When Br17 Cs2 La10 Os2 (C2/m) is calculated with r2SCAN+rVV10, the ΔHf is -1.86 eV/atom.